First-principles data

Task: estimate the r2SCAN meta-GGA result for wolframite InTaO4 (P2/c) (-0.5% uniaxial strain along [010]).
Answer: distance from tantalum to the furthest atom in its first coordination sphere 2.127 angstrom and average transverse strain 0.160 %

Task: estimate the r2SCAN meta-GGA result for TaB (Cmcm) (-0.75% uniaxial strain along [001]).
Answer: distance from tantalum to the furthest atom in its first coordination sphere 2.567 angstrom and average transverse strain 0.182 %

Task: estimate the r2SCAN meta-GGA result for TaW$_5$ (Cmmm) (-2.4% axial strain in the [001] direction).
Answer: distance from tantalum to the furthest atom in its first coordination sphere 2.794 angstrom and average transverse strain 0.782 %

Q: What does r2SCAN meta-GGA give for TaNb$_2$Cr$_2$Mo (Cmmm) (biaxial ε$_∥$ = +1.2%, (010) plane)?
A: The distance from tantalum to the furthest atom in its first coordination sphere is 3.208 angstrom and the out-of-plane strain ε$_⊥$ for the (010) orientation is -1.261 %.

Task: estimate the r2SCAN meta-GGA result for TaPt (Pmma) (+2% axial strain in the [001] direction).
Answer: distance from tantalum to the furthest atom in its first coordination sphere 2.953 angstrom and average transverse strain -0.531 %

Q: What does r2SCAN meta-GGA give for TaNb$_3$AsBi$_3$ (Pmm2) (+1.2% axial strain in the [010] direction)?
A: The distance from tantalum to the furthest atom in its first coordination sphere is 2.855 angstrom and the average transverse strain is -0.486 %.

Q: What does r2SCAN meta-GGA give for Li2TaNbO6 (Amm2) (-0.5% biaxial strain in the (001) plane)?
A: The distance from tantalum to the furthest atom in its first coordination sphere is 1.972 angstrom and the out-of-plane strain ε$_⊥$ for the (001) orientation is 0.647 %.

Q: What does r2SCAN meta-GGA give for TaAu (Cmme) (at 5 GPa)?
A: The distance from tantalum to the furthest atom in its first coordination sphere is 3.048 angstrom and the volumetric strain is -2.500 %.

Task: estimate the r2SCAN meta-GGA result for Ta$_5$Pt (C2/m) (biaxial ε$_∥$ = +0.75%, (100) plane).
Answer: distance from tantalum to the furthest atom in its first coordination sphere 3.397 angstrom and out-of-plane strain ε$_⊥$ for the (100) orientation -0.838 %